Computed values

Calculations on In2C3N6 (C2/m) with r2SCAN yield an In-site bond length averaged over the 7 nearest neighbours of 2.354 Å.
With r2SCAN, we obtain for indium oxide fluoride (P21/c) an In-site bond length averaged over the 7 nearest neighbours of 2.229 Å.